- Zr₄TiGa₃ in Pmm2: r²SCAN real part of the dielectric function at 633 nm 0.04, ε_2 at 633 nm 22
- V2RhC in R-3m: r²SCAN real part of the dielectric function at 633 nm -7.1, ε_2 at 633 nm 27
- ScTe3 in Cmcm: r²SCAN+rVV10 real part of the dielectric function at 633 nm -0.66, ε_2 at 633 nm 11
- Y₃Rh₉In₃Si₂ in P6̄2m: r²SCAN real part of the dielectric function at 633 nm -3.5, ε_2 at 633 nm 20